First-principles data

crystal & space group & system & method & shortest interatomic distance d(Ga–Sb) at the highest stress for pairs that were neighbours before straining [Å] & maximum Ga–Sb bond length at peak stress (bonds as defined in the unstrained crystal) [Å] \\
\hline
GaSb & F-43m & tensile axis ∥ [110], all other σij = 0 & r2SCAN & 2.65 & 2.90 \\